Simulation summary

Q: What does GGA-PBEsol give for L10 NiFe(110) (film thickness 8.7 Å)?
A: The net spin moment is 1.68 μB per atom.

Q: What does vdW-DF-cx give for PdNi<sub>2</sub>(11-20) (P-3m1, No. 164) (film thickness 5.3 Å)?
A: The net spin moment is 0.60 μB per atom.

Q: What does GGA-PBE give for RhCo<sub>2</sub>(010) (Immm, No. 71) (film thickness 3.6 Å)?
A: The net spin moment is 1.62 μB per atom.

Task: estimate the WC result for RhCo(10-10) (P6<sub>3</sub>/mmc, No. 194) (film thickness 4.5 Å).
Answer: net spin moment 1.29 μB per atom

Task: estimate the PW91 result for CsCl-type CoFe(110) (film thickness 16.1 Å).
Answer: net spin moment 2.25 μB per atom

Q: What does GGA-PBEsol give for VCo<sub>2</sub>Al(110) (Fm-3m, No. 225) (film thickness 4.0 Å)?
A: The net spin moment is 0.00 μB per atom.

Q: What does GGA-PBE give for PdNi (R-3m, No. 166)?
A: The net spin moment is 0.50 μB per atom.

Q: What does vdW-DF-cx give for NiO(001) (Fm-3m, No. 225) (film thickness 8.4 Å) (remark: not the ground state; doubtful)?
A: The net spin moment is 0.79 μB per atom.

Task: estimate the GGA-PBE result for Fe<sub>3</sub>C<sub>2</sub>(110) (I4/mmm, No. 139) (film thickness 4.0 Å).
Answer: net spin moment 0.89 μB per atom

Task: estimate the GGA-PBE result for a film with its surfaces parallel to the (110) planes of MoNiSi (around 10 Å in thickness, indices relative to the ordered structure's axes, outermost Mo exchanged for V).
Answer: net spin moment 0.36 μB per atom

Task: estimate the LDA+U result for Li2CuW2O8 (P-1).
Answer: net spin moment 0.08 μB per atom

Task: estimate the GGA-PBEsol result for γ′-AlCo<sub>3</sub>.
Answer: net spin moment 0.96 μB per atom

Q: What does DFT-LDA give for the (001) surface of Ni (Fm-3m) (8.7 Å film) (remark: doubtful)?
A: The net spin moment is 0.64 μB per atom.

Task: estimate the PBE+D3(BJ) result for a free-standing 2D crystal of GeCr<sub>2</sub>SiTe<sub>6</sub> (R3, No. 146) (4 ML).
Answer: net spin moment 0.60 μB per atom

Task: estimate the GGA-PBE result for MnCoPdNi<sub>5</sub> (P4/mmm, No. 123).
Answer: net spin moment 1.11 μB per atom

Task: estimate the GGA-PBEsol result for Ca2Ti2MnO8 (C2/m).
Answer: net spin moment 0.23 μB per atom

Task: estimate the GGA-PBEsol result for the (10-10) surface of TiCrSb2 (P-3m1) (7.0 Å film).
Answer: net spin moment 0.73 μB per atom

Task: estimate the GGA-PBE result for HfZrCrN<sub>3</sub> (I4mm, No. 107).
Answer: net spin moment 0.43 μB per atom

Q: What does GGA-PBE give for a (100) film of Fe3C (about 8 Å thick, with Co for the outermost Fe)?
A: The net spin moment is 1.40 μB per atom.

Task: estimate the DFT-LDA result for Pd<sub>3</sub>Ni(001) (C2/c, No. 15) (film thickness 8.8 Å).
Answer: net spin moment 0.45 μB per atom

Q: What does GGA-PBE give for L12 Fe<sub>3</sub>Ga?
A: The net spin moment is 1.76 μB per atom.

Q: What does GGA-PBE give for a (010) film of CrAs (about 7 Å thick, with P for the outermost As)?
A: The net spin moment is 1.28 μB per atom.

Q: What does GGA-PBE give for MnS<sub>2</sub>(001) (Pa-3, No. 205) (film thickness 5.5 Å)?
A: The net spin moment is 1.00 μB per atom.

Task: estimate the GGA-PBEsol result for a film with its surfaces parallel to the (0001) planes of RhPd<sub>2</sub> (t<sub>film</sub> ≈ 14 Å, surface ∥ parent {111}_cubic, outermost Pd → Ni).
Answer: net spin moment 0.55 μB per atom